Task: estimate the DFT (r2SCAN) result for NbMoIr2Co4 [C2] (2 + 2 superlattice).
Answer: mean interatomic distance between molybdenum and its 12 nearest neighbouring atoms 2.634 Å and mean interatomic distance between niobium and its 12 nearest neighbouring atoms 2.654 Å

Task: estimate the DFT (r2SCAN) result for ordered Mo0.5W0.5Pt2 [#47] (superlattice period 1 + 1).
Answer: mean interatomic distance between molybdenum and its 12 nearest neighbouring atoms 2.776 Å